Calculated properties

K3Fe2O8 (R-3m, no. 166), double counting: following, kelvin: 600; PBEsol+DMFT at 600 K, paramagnetic; DMFT gap in the paramagnetic phase 0.0 eV; DMFT mass enhancement 2.1; linear specific-heat coefficient γ (DMFT, per f.u.) 89.7 mJ/(mol K²); largest persistent on-site moment along one axis in the paramagnetic DMFT solution 1.1 μ_B; max. local √⟨m_z²⟩ (DMFT) 1.98 μ_B
ScW2Rh (P4mm, no. 99), spin polarization neglected; r2SCAN; average volume per atom 16.3 Å3/atom
Zr2NiSiP (P6_3/mmc, no. 194); r2SCAN; magnetization M 0.00 μ_B/atom
Mg3TeSe2 (R3m, no. 160); HSEsol; theoretical minimum direct energy gap 2.51 eV; decomposition energy (negative if stable) 39 meV per atom